intermediate in the gas-phase ligand-exchange reaction TiCl₄ + AlH(CH₃)₂ → TiHCl₃ + Al(CH₃)₂Cl, spin multiplicity 1, containing both the breaking and the forming bonds
functional: ωB97X-D3(BJ)
S − ΣS(free reactants) at 298 K, 1 bar: -157.4 J/(mol K)
internuclear distance R(Ti–Al) of the additional bond between the two reactant fragments: 3.02 angstrom
Mayer bond order of the extra titanium–aluminum bond connecting the two reactant fragments: 0.21
Σq_Hirshfeld (atoms of reactant 1): 0.00 e

intermediate of the gas-phase ligand exchange Ni(CH2CHCH2)Cp + Al(CH3)3 → Ni(CH2CHCH2)(CH3) + Al(CH3)2Cp, spin multiplicity 1, containing both the breaking and the forming bonds
functional: ωB97X-D3(BJ)
S − ΣS(free reactants) at 298 K, 1 bar: -199.7 J/(mol K)
internuclear distance R(Ni–Al) of the additional bond between the two reactant fragments: 2.54 angstrom
Mayer bond order of the extra nickel–aluminum bond connecting the two reactant fragments: 0.20
Σq_Hirshfeld (atoms of reactant 1): 0.11 e

reactant complex of the gas-phase oxidative addition MoCp(CO)(NO) + CH3CH2I → Mo(C2H5)CpI(CO)(NO), S = 0
functional: ωB97X-D3(BJ) (ωB97X-V for some structures)
S − ΣS(free reactants) at 298 K, 1 bar: -175.6 J/(mol K)

the reactant complex of the gas-phase abstraction SnCl2 + SiH3 → SnCl + SiH3Cl, doublet
functional: ωB97X-D3(BJ)
S − ΣS(free reactants) at 298 K, 1 bar: -138.6 J/(mol K)
internuclear distance R(Sn–Si) of the additional bond between the two reactant fragments: 2.58 angstrom
Mayer bond order of the extra tin–silicon bond connecting the two reactant fragments: 0.85
Σq_Hirshfeld (atoms of reactant 1): -0.08 e
net spin population on the first reactant fragment: 0.77

reactant complex of the gas-phase reaction Hf(N(CH3)2)3Cp + SiH3OH → Hf(N(CH3)2)2(OSiH3)Cp + HN(CH3)2, singlet; second reactant: a molecular model of a lone silanol, in its smallest model; surface modeled: silica
functional: ωB97X-D3(BJ)
S − ΣS(free reactants) at 298 K, 1 bar: -226.5 J/(mol K)
internuclear distance R(N–Si) of the additional bond between the two reactant fragments: 1.98 angstrom
Mayer bond order of the extra nitrogen–silicon bond connecting the two reactant fragments: 0.62
Σq_Hirshfeld (atoms of reactant 1): 0.14 e

product complex of the gas-phase ligand exchange Rh(C2H4)2(acac) + BH3 → RhH(C2H4)2 + BH2OC(CH3)(CHC(CH3)(O)), singlet; acac: acetylacetonate
functional: ωB97X-D3(BJ)
S − ΣS(free reactants) at 298 K, 1 bar: -163.0 J/(mol K)
Σq_Hirshfeld (atoms of reactant 1): 0.13 e

product complex of the gas-phase protolysis Mo(CH2CHCH2)Cp(CO)2 + HCl → Mo(CH2CHCH2)Cl(CO)2 + CpH, S = 0
functional: ωB97X-D3(BJ)
S − ΣS(free reactants) at 298 K, 1 bar: -150.0 J/(mol K)
Σq_Hirshfeld (atoms of reactant 1): 0.30 e

intermediate in the gas-phase ligand-exchange reaction TiI₄ + BCl₃ → TiClI₃ + BCl₂I, spin multiplicity 1, containing both the breaking and the forming bonds
functional: ωB97X-D3(BJ)
S − ΣS(free reactants) at 298 K, 1 bar: -152.1 J/(mol K)
Σq_Hirshfeld (atoms of reactant 1): 0.16 e

product complex of the gas-phase silylation Rh(cod)Cp + SiH4 → Rh(SiH3)(cod) + CpH, singlet; cod: 1,5-cyclooctadiene
functional: ωB97X-D3(BJ)
S − ΣS(free reactants) at 298 K, 1 bar: -167.0 J/(mol K)
internuclear distance R(C–Si) of the additional bond between the two reactant fragments: 3.04 angstrom
Mayer bond order of the extra carbon–silicon bond connecting the two reactant fragments: 0.12
Σq_Hirshfeld (atoms of reactant 1): 0.17 e

post-reaction complex of the ligand exchange HfCl₄ + Al(C₂H₅)₃ → Hf(C₂H₅)Cl₃ + Al(C₂H₅)₂Cl in the gas phase, S = 0
functional: ωB97X-D3(BJ)
S − ΣS(free reactants) at 298 K, 1 bar: -168.0 J/(mol K)
internuclear distance R(Cl–Al) of the additional bond between the two reactant fragments: 2.30 angstrom
Mayer bond order of the extra chlorine–aluminum bond connecting the two reactant fragments: 0.61
Σq_Hirshfeld (atoms of reactant 1): 0.04 e

reactant complex of the gas-phase reaction Zr(N(CH3)2)4 + cyclo[OSiH2OSiH2] → Zr(OSiH2OSiH2N(CH3)2)(N(CH3)2)3, singlet; second reactant: a molecular model of a siloxane ring of two Si; surface modeled: silica
functional: ωB97X-D3(BJ)
S − ΣS(free reactants) at 298 K, 1 bar: -197.8 J/(mol K)
internuclear distance R(Zr–Si) of the additional bond between the two reactant fragments: 3.01 angstrom
Mayer bond order of the extra zirconium–silicon bond connecting the two reactant fragments: 0.18
internuclear distance R(Zr–H) of the additional bond between the two reactant fragments: 2.19 angstrom
Mayer bond order of the extra zirconium–hydrogen bond connecting the two reactant fragments: 0.24
Σq_Hirshfeld (atoms of reactant 1): 0.25 e

reactant complex of the gas-phase reaction MoOF4 + Si(OH)3(Si(OH)3) → MoO(Si(OH)3)F3 + SiF(OH)3, singlet; second reactant: a molecular model of an oxygen vacancy, which is an Si-Si bond; surface modeled: silica
functional: ωB97X-D3(BJ)
S − ΣS(free reactants) at 298 K, 1 bar: -173.9 J/(mol K)
internuclear distance R(Mo–O) of the additional bond between the two reactant fragments: 2.33 angstrom
Mayer bond order of the extra molybdenum–oxygen bond connecting the two reactant fragments: 0.26
Σq_Hirshfeld (atoms of reactant 1): -0.08 e

SiCl₃(CH₂CH₂CH₃)···Si(OH)₂(OSiH₃)₂ pre-reactive complex leading to Si(OH)(OSiH₃)₂(OSiCl₂(CH₂CH₂CH₃)) + HCl in the gas phase, singlet; second reactant: a molecular model of a geminal silanol; surface modeled: silica
functional: ωB97X-D3(BJ)
S − ΣS(free reactants) at 298 K, 1 bar: -183.3 J/(mol K)
Σq_Hirshfeld (atoms of reactant 1): 0.10 e

WBr₄···SiH₃Br product complex formed by gas-phase abstraction from WBr₅ by SiH₃, in the S = 1 spin state
functional: ωB97X-D3(BJ)
S − ΣS(free reactants) at 298 K, 1 bar: -146.3 J/(mol K)
Σq_Hirshfeld (atoms of reactant 1): -0.16 e
net spin population on the first reactant fragment: 1.99

reactant complex of the gas-phase reaction Al(CH3CH(CH3)O)(CH3)2 + SiH3NHSiH3 → Al(CH3CH(CH3)O)(N(SiH3)2)(CH3) + CH4, singlet; second reactant: a molecular model of an imide bridge; surface modeled: silicon nitride
functional: ωB97X-D3(BJ)
S − ΣS(free reactants) at 298 K, 1 bar: -227.2 J/(mol K)
internuclear distance R(O–Si) of the additional bond between the two reactant fragments: 2.08 angstrom
Mayer bond order of the extra oxygen–silicon bond connecting the two reactant fragments: 0.41
Σq_Hirshfeld (atoms of reactant 1): -0.05 e

reactant complex of the gas-phase ligand exchange Rh(cod)Cp + AlH3 → RhH(cod) + AlH2Cp, singlet; cod: 1,5-cyclooctadiene
functional: ωB97X-D3(BJ)
S − ΣS(free reactants) at 298 K, 1 bar: -166.9 J/(mol K)
internuclear distance R(Rh–Al) of the additional bond between the two reactant fragments: 2.76 angstrom
Mayer bond order of the extra rhodium–aluminum bond connecting the two reactant fragments: 0.31
Σq_Hirshfeld (atoms of reactant 1): 0.37 e